Simulation summary

We ran PBE0-D3(BJ)//ωB97X-D3(BJ) on the gas-phase reaction Si(CH3)2(N(CH3)2)2 + SiF(OH)(OSiH3)2 → Si(CH3)2(N(CH3)2)(OSiF(OSiH3)2) + HN(CH3)2 (second reactant: a molecular model of a silanol beside a fluoride; surface modeled: silica) (remark: not checked against measurements; part of the path wasn't followed, so the barrier may be higher) and found that its activation enthalpy ΔH‡ at 298 K for the singlet pathway from isolated reactants is 17.7 kJ mol⁻¹.
When a Zn atom (bonded to 3 O; to 4 O without the defect; 3.48 Å from the defect) at interstitial H (charge -1; as a hydroxyl; nearest metals Ga at 2.4 Å, Ga at 2.5 Å, Ga at 2.5 Å, Ga at 2.7 Å and In at 3.3 Å) in amorphous mixed oxide of indium, gallium and zinc in the atomic proportions 1:3:2 is calculated with r2SCAN (remark: not checked against measurements; a learned potential made the glass; it may ionize in a larger cell; metals trap two of the electrons, and in HSE06 such forms are almost never as stable as charge +1; without the cell's charged background, about 0.2 eV higher per unit of positive charge; with the core hole its sign may differ), the initial-state Zn 1s core-level binding energy shift relative to the Zn average in the defect-free film is 0.87 eV and the defect-induced initial-state shift in the Zn 1s binding energy of the same atom is 0.71 eV.
When the gas-phase reaction SiI3OCH3 → SiI2OCH3 + I is calculated with a collision-limit estimate on CCSD(T)//PBE0-D3(BJ) with Lindemann falloff (remark: not checked against measurements), the log10(k_max / s⁻¹) at 300 °C in 100 Pa N₂, with k_max an upper bound on the rate constant is -9.5.
When an O atom (of a hydroxyl; neighbours In at 2.10 Å (which has 6 O), In at 2.20 Å (6 O), In at 2.27 Å (6 O); H at 1.037 Å; 1.04 Å from the defect) at interstitial H (charge +1; as a hydroxyl; nearest metals In at 2.5 Å, In at 2.6 Å, In at 2.8 Å, In at 2.9 Å and In at 2.9 Å) in amorphous mixed oxide of indium, gallium and zinc in the atomic proportions 10:1:1 is calculated with LAK ΔSCF on r2SCAN geometries (remark: a learned potential made the glass; the structure isn't a minimum in HSE06; includes a lasting rearrangement of the glass; without the cell's charged background, about 0.2 eV higher per unit of positive charge), the ΔE_B(O 1s) with respect to the pristine-film O average is 0.88 eV.
When a substitutional C impurity at the Sc site in cubic scandium oxide (24d site, 6-fold O coordination, mean distance 2.12 Å) is calculated with r2SCAN with HSE06 band edges (remark: the host's gap may be too narrow; this method missed its lab check), the (1+/1-) thermodynamic transition level above the valence band edge is 4.06 eV and the (1+/1-) thermodynamic transition level below the conduction band edge is 1.63 eV.
When L21 Ni₂NbSn (relaxed using the r2SCAN functional) is calculated with HSE06 + Boltzmann transport with a constant relaxation time (remark: the same calculation in r2SCAN missed its lab check on Hall coefficients for a constant mean free path; the lattice has imaginary phonons at 295 K in one or more functionals), the initial slope dρ_H/dB of the ordinary Hall resistivity at 295 K (negative if electron-like) is -2.48 ×10⁻¹⁰ m³/C.
When Nb-doped β-Ga₂O₃ (C2/m, 2.5% of Ga sites substituted, 9.5×10²⁰ cm⁻³) (neutral dopants periodically arranged on C_s sites with 6-fold oxygen coordination, undoped lattice constants from r2SCAN, SOC omitted) is calculated with TASK on r2SCAN geometries (remark: not checked against measurements; its carriers are neither clearly free nor bound), the CBM weight on Nb is 4.5 % and the minority-minus-majority spin splitting of the conduction band minimum (CBM) is 0.008 eV.
When the reaction Ru(dmbd)(CO)3 → C9H9O3Ru* + H* (by C-H scission; Ru(dmbd)(CO)3 = tricarbonyl(2,3-dimethylbutadiene)ruthenium) at a full inhibitor layer of (dimethylamino)trimethylsilane (bound by SiMe3(NMe2) → SiC5H14N* + ½ H2; 1.9 per nm²) on Ru (0001), bare (1.57 nm² surface unit cell) is calculated with optB88-vdW//r2SCAN+rVV10 (remark: not checked against measurements; the inhibitors move aside, over an unknown barrier), the E_TS relative to the separated reactants is 0.65 eV, the activation barrier from the adsorbed state is 1.31 eV, the transition-state destabilization by the inhibitor (positive if raised), inhibited minus uninhibited surface at their respective best sites is 3.52 eV and the E(adsorbed products) − E(separated reactants) is -0.14 eV.
When the reaction O-[C3H9Si]* + Ru(dmpd)2 → O-Ru(dmpd)* + [C3H9Si]dmpd (Ru(dmpd)2 = bis(2,4-dimethylpentadienyl)ruthenium) at a full inhibitor layer of (dimethylamino)trimethylsilane (bound by SiMe3(NMe2) + H* → SiC3H9* + C2H7N; 2.8 per nm²) on a-SiO₂ slab with 4.1 surface OH per nm² (1.45 nm² surface unit cell, gas-phase pressure of 10 Pa) is calculated with transition-state theory on r2SCAN+rVV10 (remark: not checked against measurements; from a constrained structure, not a true saddle; one patch of a glass that a learned potential made; the slab has a lower form; with estimated vibrations), the base-10 logarithm of the Arrhenius A factor for reaction from the adsorbed precursor state in s⁻¹ at 250 °C is 13.5 and the log10[k(250 °C)/s⁻¹] for the adsorbed precursor state reacting is -31.7.
When a substitutional P impurity at the Si site complexed with interstitial C in 4H-silicon carbide (4H polytype, charge 0, spin 1/2, on the hexagonal site of Si, about Cs symmetry, nucleus: P with 4 C at 1.67 to 1.82 Å, part of the defect, 1.67 Å from the atom with the most spin) is calculated with HSE06 (remark: the isotropic part lacks core polarization), the ³¹P HFC A_xx (principal value of smallest magnitude) is -54.3 MHz, the median-magnitude eigenvalue of A(³¹P) is -57.3 MHz and the largest-magnitude principal value of the ³¹P hyperfine tensor is -67.3 MHz.
When initially bare Ge(100), with buckled dimers (p(2×2)), after adsorbing 9.4 N per nm² (1.28 nm² cell) is calculated with r2SCAN+rVV10 (remark: a rebuilt layer, which a real surface needn't reach), the initial mean Bader charge of surface Ge later bonded to 3 added N is 0.01 e, the mean net atomic charge (Bader) after modification, surface Ge with 3 added N neighbours is 1.55 e, the mean d(Ge–Ge) of intact back bonds, pre-modification, surface Ge receiving 3 added N is 2.480 angstrom and the final mean length of surviving Ge–Ge back bonds at surface Ge coordinated by 3 added N is 2.450 angstrom.
When the reaction SiH2Br* → SiH2* + Br* on Mo/Si-terminated tetragonal MoSi2(110) is calculated with rev-vdW-DF2 (remark: this method missed its lab check), the forward barrier E_a,fwd, referenced to the adsorbed reactant is 0.13 eV.
When an H atom (of a hydroxyl; nearest O at 0.979 and 1.67 Å; its O has Zn at 1.94 Å (which has 4 O), In at 2.06 Å (5 O)) at interstitial H (charge +1; as a hydroxyl; nearest metals Zn at 2.5 Å, Zn at 2.5 Å, Zn at 2.5 Å, In at 2.6 Å and In at 2.7 Å) in amorphous In-Ga-Zn oxide (In:Ga:Zn = 2:1:2) is calculated with LAK on r2SCAN geometries (remark: such values missed their lab check, which had only other elements; a learned potential made the glass; the structure isn't a minimum in HSE06), the nuclear quadrupole coupling constant C_Q of ²H is 0.240 MHz and the η_Q is 0.05.
When Ti_Ag at the ISF on the (111) plane in silver (Fm3̄m, No. 225) is calculated with r2SCAN, the magnetic moment of Ti at the site nearest the fault plane is 1.33 μ_B and the magnetic moment of Ti far from the fault is 1.37 μ_B.
We ran r2SCAN on Br replacing O at the I_2 fault, (0001) plane, in zinc oxide (P6₃mc, No. 186) (defect charge of +1) and found that its net atomic charge of Br from Bader analysis, site nearest the fault plane is -0.55 e, its nearest-neighbour distance of Br at the site closest to the fault plane is 2.456 angstrom, its bromine Bader net charge away from the fault (bulk-like site) is -0.56 e and its Br nearest-neighbour distance far from the fault plane is 2.459 angstrom.
When gaseous Mo(dmae)⁻ (rearranged, anion of: (2-dimethylaminoethoxo)molybdenum) is calculated with ωB97M-V//ωB97X-D3(BJ) (remark: a ground state's spin is unsure), the spin multiplicity of the ground state is 5.